Calculated properties

| Compound | Symmetry | Functional | Result |
|---|---|---|---|
| cubic magnesium fluorotitanate | Fm-3m, cubic | r²SCAN+D3(BJ) | minimum optical phonon frequency ω_min at the Γ point (imaginary modes negative) -43.37 cm-1; mean clamped-ion dielectric constant 2.141; n∞ (orientational average) 1.463; signed birefringence (nε − nω) 0.000 |
| tetragonal TaW2Mo5 intermetallic | I4/mmm, tetragonal | DFT-LDA | average DOS within approximately ±0.2 eV of the Fermi level 0.534 states/eV per atom |
| trigonal ZrSn2O6 (zirconium tin oxide) | P-31m, trigonal | OFR2 | theoretical energy gap 3.25 eV |
| cubic ZrRuZnIn intermetallic | F-43m, cubic | SevenNet-l3i5 (machine-learned potential) | formation enthalpy -0.24 eV atom⁻¹ |